We ran r2SCAN+rVV10 on the (100) facet of La2Ni2Cd (space group P4/mbm, #127) (no spin) and found that its γ_surf is 1.28 J/m^2.

When the (0001) facet of Li2ThN2 (space group P-3m1, #164) is calculated with r2SCAN+rVV10, the γ_surf is 0.94 J/m^2.

When the (110) facet of BaRu2B2 (space group Fddd, #70) is calculated with DFT (r2SCAN), the γ_surf is 1.27 J/m^2.

We ran DFT (r2SCAN) on the (113) facet of AcPt2Pb2 (space group P4/nmm, #129) (remark: perhaps lowered by a distortion) and found that its γ_surf is 0.66 J/m^2.

We ran DFT (r2SCAN) on the (20-1) facet of Nb3Ru2CuSn3 (space group Cc, #9) (remark: may be polar) and found that its γ_surf is 1.93 J/m^2.

When the (111) surface of PdCdSb (space group F-43m) is calculated with DFT-PBE, the γ_surf is 0.62 J/m^2.

When the (211) facet of Be4P6N12Te (space group I-43m, #217) is calculated with DFT (r2SCAN) (remark: may be polar), the γ_surf is 2.04 J/m^2.

We ran DFT (r2SCAN) on the (100) surface of SrNiN (space group P42/mmc) and found that its γ_surf is 1.27 J/m^2.

When the (010) facet of YCl3 (space group Cmcm, #63) is calculated with r2SCAN+D4, the γ_surf is 0.10 J/m^2.

When the (101) surface of CsPt2P2 (space group I4/mmm) is calculated with DFT (r2SCAN) (remark: perhaps lowered by a distortion), the γ_surf is 0.24 J/m^2.

When the (10-14) facet of ordered Na0.5Li0.5F (space group R-3m, #166) is calculated with DFT (r2SCAN), the γ_surf is 0.34 J/m^2.

When the (101) facet of CaNiGe (space group Pnma, #62) (no spin) is calculated with r2SCAN+rVV10, the γ_surf is 0.84 J/m^2.

We ran DFT-PBE on the (110) facet of Heusler LaAu2In and found that its γ_surf is 0.76 J/m^2.

We ran DFT (r2SCAN) on the (100) surface of Pd5GaP (space group P4/mmm) and found that its γ_surf is 1.47 J/m^2.

When the (103) facet of LaPtSi3 (space group I4mm, #107) is calculated with DFT (r2SCAN), the γ_surf is 1.26 J/m^2.

We ran r2SCAN+rVV10 on the (011) facet of CaRh2B2 (space group Fddd, #70) and found that its γ_surf is 2.05 J/m^2.